Calculated properties

Sr2AmVO6 in Fm-3m; r²SCAN; 2p-projected electron count per O site in the occupied bands: 4.9; occupied O 2p band center relative to the Fermi level: -4.11 eV
Ba2Sb2O7 in Imma; r²SCAN; 5p-projected electron count per Ba site in the occupied bands: 5.9; occupied Ba 5p band center relative to the valence band maximum: -10.24 eV; 5s-projected electron count per Sb site in the occupied bands: 0.7; occupied Sb 5s band center relative to the valence band maximum: -7.95 eV; 5p-projected electron count per Sb site in the occupied bands: 1.1; occupied Sb 5p band center relative to the valence band maximum: -4.52 eV
Hf-Pt-In compound HfPt9In2 in P4/mmm; r²SCAN; 5p-projected electron count per In site in the occupied bands: 2.1; occupied In 5p band center relative to the Fermi level: -4.71 eV
La2TeO6 in P212121; r²SCAN; 5d-projected electron count per La site in the occupied bands: 1.1; occupied La 5d band center relative to the valence band maximum: -2.19 eV; 4f-projected electron count per La site in the occupied bands: 0.2; occupied La 4f band center relative to the valence band maximum: -1.28 eV; 5s-projected electron count per Te site in the occupied bands: 0.7; occupied Te 5s band center relative to the valence band maximum: -8.46 eV